{"formula": "gas-phase reaction TaH(NMe2)4 → Ta(NMe2)3 + HNMe2", "xc": "CCSD(T)//PBE0-D3(BJ)", "remark": "not checked against measurements; the saddle lies below the separated products", "activation enthalpy at 298 K (one step) [kJ/mol]": 204.9}
{"formula": "gas-phase reaction HN(CH3)2 + SiH(NH2)3 → H2 + Si(NH2)3(N(CH3)2)", "case": "second reactant: a molecular model of a hydride on nitride; surface modeled: silicon nitride", "xc": "PBE0-D3(BJ)//ωB97X-D3(BJ)", "remark": "not checked against measurements", "activation enthalpy at 298 K (from separated reactants, singlet path) [kJ/mol]": 95.4}
{"formula": "hcp Ru(0001)/7 H atoms per nm²/hcp Ru(0001) junction", "case": "listed from the bottom up, close-packed rows parallel", "xc": "RPBE", "remark": "the same calculation in r2SCAN missed its lab check; an idealized interface", "work of separation (at the weakest cut) [J/m²]": 3.83}
{"formula": "amorphous ternary oxide containing indium and gallium in a mole ratio of 1 to 1", "case": "O atom (neighbours Ga at 1.87 Å (which has 4 O), In at 2.19 Å (5 O), In at 2.26 Å (4 O), In at 2.65 Å (6 O); 3.09 Å from the defect) at an O vacancy (charge +1; the missing O was bonded to 2 In and 1 Ga; nearest metals Ga at 1.7 Å, In at 1.9 Å, In at 2.7 Å, Ga at 3.1 Å and Ga at 3.3 Å)", "xc": "LAK on r2SCAN geometries", "remark": "a learned potential made the glass; this form is never the stable one in HSE06", "net s spin on the atom (in its PAW sphere) [electrons]": 0.007, "net p spin on the atom (in its PAW sphere) [electrons]": 0.090}
{"formula": "cubic BAs", "sg": "F-43m", "case": "interstitial Li, charge +1, no free-carrier scattering, 1e20 defects/cm³", "xc": "r2SCAN + T-matrix and Boltzmann transport", "remark": "this method missed its lab check on dopants that give free carriers", "reduction of the lattice thermal conductivity at 300 K [%]": 78, "added thermal resistivity at 300 K [m K/kW]": 2.4}
{"formula": "amorphous phase of InGaZnO4 (270 K/ps quench)", "case": "O atom (bonded to 1 Ga and 2 Zn at 1.83 to 1.92 Å), defect-free, quenched sample 1", "xc": "LAK on r2SCAN geometries", "remark": "such values missed their lab check; a learned potential made the glass", "quadrupole coupling C_Q of ¹⁷O [MHz]": 4.53}
{"formula": "cubic ReO3", "sg": "Pm-3m", "case": "r2SCAN structure", "xc": "r2SCAN", "mean Fermi velocity [×10⁵ m/s]": 9.12}
{"formula": "*SiH2I2 → *SiH2I + *I on t-WSi2(112) (tetragonal phase, Si-terminated)", "xc": "harmonic transition-state theory on r2SCAN+rVV10//rev-vdW-DF2", "remark": "the same calculation in rev-vdW-DF2 missed its lab check on barriers", "log10 of the forward rate constant in s⁻¹ (200 °C)": 10.4, "log10 of the forward rate constant in s⁻¹ (300 °C)": 10.8, "log10 of the forward rate constant in s⁻¹ (400 °C)": 11.1, "log10 of the backward rate constant in s⁻¹ (300 °C, per site at unit coverages)": -2.8, "log10 of the reaction probability per collision from the gas (300 °C)": -0.7}
{"formula": "transformation of surface-bound Ti(NH)Br2 into surface-bound Ti(HBr)NBr on the nitrogen/titanium-terminated (100) face of TiN", "xc": "r2SCAN+rVV10//rev-vdW-DF2", "remark": "the same calculation in rev-vdW-DF2 missed its lab check", "activation barrier from the adsorbed reactant [eV]": 3.17}
{"formula": "Si(110) covered with hydrogen except at the reacting site", "case": "band of the Si-H stretch of SiH bonded to three Si (2 modes per cell) at the reacting site after the step SbH3(g) → SbH2* + H* (at two bonded surface atoms (bare Si and bare Si)), 1.3 nm² cell", "xc": "rev-vdW-DF2", "remark": "the product may have lower forms", "harmonic wavenumber (intensity-weighted mean) [cm-1]": 2065}
{"formula": "H loss from cyclo[CH(CH2CH3)CH2CH2CH2CH2CH2]* to the surface, giving cyclo[C(CH2CH3)CH2CH2CH2CH2CH2]* + H*, on Mo(110)", "xc": "RPBE//rev-vdW-DF2", "remark": "not checked against measurements", "reaction energy (each species adsorbed separately) [eV]": 0.34}
{"formula": "CHNC* decomposition to CH* + CN* on an Si-terminated IrSi(011) slab with axes labelled so that b < a < c", "xc": "rev-vdW-DF2", "remark": "not checked against measurements", "reaction energy (each species adsorbed separately) [eV]": 0.43}
{"formula": "bare W(110) surface", "case": "p-toluidine adsorbed, 1.13 nm² cell, gas at 10 Pa", "xc": "transition-state theory on optB88-vdW//r2SCAN+rVV10", "remark": "not checked against measurements", "log10 of the equilibrium fractional coverage by the intact molecule, ignoring reactions (250 °C)": 0.0}
{"formula": "gas-phase DEA reaction IrHF + e⁻ → IrF + H⁻", "xc": "r2SCAN-D4//ωB97X-D3(BJ)", "remark": "not checked against measurements; includes a large, rough spin-orbit shift; a ground state's spin is unsure", "thermochemical threshold energy at 0 K [eV]": 2.19}
{"formula": "amorphous SiO2 with 4.1 Si-CH3 groups/nm²", "case": "Si atom (in a molecule with no bond to the surface; bonded to 3 O and C) of intact adsorbed SiPh(OMe)3, coverage 0.69 per nm²", "xc": "HSE06 ΔSCF on r2SCAN+rVV10 geometries", "remark": "not checked against measurements; one small patch, and a learned potential made the glass", "core-level Si 2p3/2 binding-energy shift (relative to Si bonded to 3 O and C in gaseous SiPh(OMe)3) [eV]": -0.69}
{"formula": "gas-phase reaction SiF3I → SiF2I + F", "xc": "CCSD(T)//PBE0-D3(BJ)", "bond dissociation enthalpy at 298 K [kJ/mol]": 658.8}
{"formula": "gas-phase ion-pair formation e⁻ + C6H5I → Ph⁺ + I⁻ + e⁻", "case": "parent molecule: iodobenzene", "xc": "r2SCAN-D4//ωB97X-D3(BJ)", "remark": "not checked against measurements", "thermochemical threshold energy at 0 K [eV]": 7.95}
{"formula": "aqueous [Pb(C2H4NO2)(H2O)3]⁺ ion", "case": "roughly square pyramidal, singlet, ligand bound by 1 amine N and 1 carboxyl O; ligand, in any protonation state: glycinate", "xc": "B3LYP-D4/C-PCM with 12 explicit outer waters", "mean bond length from Pb to the ligand's carboxyl O [Å]": 2.437, "mean bond length from Pb to the ligand's amine N [Å]": 2.516, "mean bond length from Pb to water [Å]": 2.675, "number of hydrogen bonds donated to the outer waters": 5, "number of hydrogen bonds accepted from the outer waters": 3}
{"formula": "the gas-phase dissociative electron attachment e⁻ + SiCpF3 → SiCpF2⁻ (rearranged) + F", "xc": "r2SCAN-D4//ωB97X-D3(BJ)", "remark": "not checked against measurements", "thermochemical threshold energy at 0 K [eV]": 4.75}
{"formula": "amorphous-phase GeO2", "case": "reaction Ge-O + HF → Ge-F + H-O of one molecule with one Ge-O bond, lowest found in a search over such bonds", "xc": "rev-vdW-DF2 on r2SCAN+rVV10 geometries", "remark": "the same calculation in r2SCAN+rVV10 missed its lab check on reaction energies; a learned potential made the glass", "reaction energy (from the free gas and the empty glass, negative if favourable) [eV]": -0.89}
{"formula": "an adlayer of SiH3 on Co/Si-terminated CoSi(100)", "case": "1.17 nm² cell", "xc": "rev-vdW-DF2", "remark": "not checked against measurements", "mean formation energy per adsorbate (6.8 per nm², against SiH4(g) and H2(g)) [eV]": -0.86, "mean formation energy per adsorbate (8.5 per nm², against SiH4(g) and H2(g)) [eV]": -0.51}
{"formula": "MoO2Cl2 adsorbed on Si-terminated hexagonal MoSi2(10-11)", "xc": "rev-vdW-DF2", "remark": "this method missed its lab check on binding energies", "harmonic free energy of adsorption at 10 Pa (200 °C) [eV]": -1.87, "harmonic free energy of adsorption at 10 Pa (300 °C) [eV]": -1.59, "harmonic free energy of adsorption at 10 Pa (400 °C) [eV]": -1.30}
{"formula": "Al/Co-terminated CoAl(110) surface with adsorbed Co(CH3CH(CH3)NCHCHNC(CH3)CH3)", "xc": "rev-vdW-DF2", "shortest bond from adsorbate Co to surface Al [Å]": 2.26, "shortest bond from adsorbate Co to surface Co [Å]": 2.41, "shortest bond from adsorbate C to surface Co [Å]": 2.06, "shortest bond from adsorbate C to surface Al [Å]": 2.48, "shortest bond from adsorbate N to surface Co [Å]": 1.94, "longest C-C bond length within the adsorbate [Å]": 1.53}
{"formula": "an isolated pair of neutral As and Sr atoms", "case": "lowest electronic state found, head-on collision, by centre-of-mass energy", "xc": "scalar-relativistic PBE0", "remark": "not checked against measurements", "distance of closest approach (at 1000 eV) [Å]": 0.617, "distance of closest approach (at 3000 eV) [Å]": 0.4335}
{"formula": "the aqueous conversion of [TaO(C3H2O4)(OH)2(H2O)]⁻ (octahedral, singlet, ligand bound by 2 carboxyl O) to [Ta(C3H2O4)(OH)4]⁻ (octahedral, singlet, ligand bound by 2 carboxyl O)", "case": "balanced by liquid water; ligand, in any protonation state: malonate", "xc": "ωB97M-V/SMD//B3LYP-D4 with 12 explicit outer waters and a learned potential's vibrations", "remark": "not checked against measurements; unsure by about 10 kJ/mol", "standard Gibbs energy change at 25 °C [kJ/mol]": 2.0}
{"formula": "MeOH adsorbed on bare monoclinic HfO2(001)", "case": "coverage 0.95 per nm², intact", "xc": "r2SCAN+rVV10", "remark": "the surface is metastable, as it has a lower form; at best metastable, as a reacted form is lower in r2SCAN+rVV10", "shortest bond from adsorbate O to surface Hf [Å]": 2.31, "shortest hydrogen bond (O-H···O, from the adsorbate's H to the acceptor) [Å]": 1.62, "largest change in O-H bond length on adsorption [Å]": 0.057, "largest change in C-O bond length on adsorption [Å]": 0.031, "largest change in C-H bond length on adsorption [Å]": -0.006}
{"formula": "GaSe-type AlTe monolayer on a polar α-In2Se3 monolayer", "case": "1×1 on 1×1 cells, the polar layer strained to fit, the polar layer's dipole away from GaSe-type AlTe, which lies on its sixfold side", "xc": "rev-vdW-DF2", "remark": "not checked against measurements", "interlayer binding energy [meV/Å²]": 18.36, "interlayer spacing between the facing atomic planes [Å]": 3.080, "electrostatic potential step (vacuum above minus below) [V]": -0.701}
{"formula": "Si-N cleavage reaction in silicon nitride wet etching by aqueous HF2⁻ (model cluster Si(NH2)2F-NHSiH3)", "case": "1 further explicit water, etchant at 1 mol/L, associative path", "xc": "ωB97M-V/C-PCM//B3LYP-D4", "remark": "this method missed its lab check; with so few waters the separated reactants lie too high, so the etchant seems too reactive", "Gibbs energy of the fourth intermediate relative to the separated reactants (adduct, 25 °C) [kJ/mol]": 33.9, "Gibbs energy of the fifth transition state relative to the separated reactants (H transfer, 25 °C) [kJ/mol]": 34.3, "Gibbs energy of the fifth intermediate relative to the separated reactants (adduct, 25 °C) [kJ/mol]": 26.2, "Gibbs energy of the product complex relative to the separated reactants (25 °C) [kJ/mol]": -32.5}
{"formula": "amorphous In-Ga-Zn oxide (In:Ga:Zn = 1:1:4)", "case": "O atom (bonded to 1 In and 3 Zn; 2.84 Å from the defect) at interstitial H (charge -1; as a hydroxyl; nearest metals Ga at 2.5 Å, Zn at 2.6 Å, Zn at 2.6 Å, In at 2.6 Å and Zn at 2.7 Å)", "xc": "LAK on r2SCAN geometries", "remark": "such values missed their lab check; a learned potential made the glass; it may ionize in a larger cell; metals trap two of the electrons, and in HSE06 such forms are almost never as stable as charge +1", "quadrupole coupling C_Q of ¹⁷O [MHz]": 0.90}
{"formula": "interstitial O2 in an amorphous In–Ga–Zn oxide with atomic ratio In:Ga:Zn = 2:1:1", "xc": "DD-PBE0", "remark": "a learned potential made the glass; not checked against measurements, and a related check on crystals missed", "standard deviation over sites beside voids of the effective correlation energy U [eV]": 0.44}
{"formula": "monoclinic HfO2(001) between Ti3AlC(001) electrodes", "case": "C atom (bonded to 6 Ti at 2.02 to 2.10 Å; 2.9 Å from the defect's centre; 2.0 Å into the electrode from the electrode's outer plane) at interstitial H (4.1 Å into the electrode from the electrode's outer plane) in a stack", "xc": "LAK ΔSCF on r2SCAN geometries", "remark": "atoms' shifts narrowly missed their lab check; one small model of the interface; the stack's own moments are left out", "core-level C 1s binding energy (from the Fermi level, calibrated to one measured line) [eV]": 282.05, "core-level C 1s binding-energy shift (relative to the mean line inside the electrode without the defect) [eV]": 0.04}
{"formula": "V + Bi system (two neutral atoms in free space)", "case": "lowest electronic state found, relative to the separate atoms", "xc": "scalar-relativistic MP2", "remark": "not checked against measurements; lacks spin-orbit coupling, which matters here", "interaction energy (1.8 Å apart) [eV]": 6.335, "interaction energy (2 Å apart) [eV]": 1.831, "interaction energy (2.2 Å apart) [eV]": -0.368}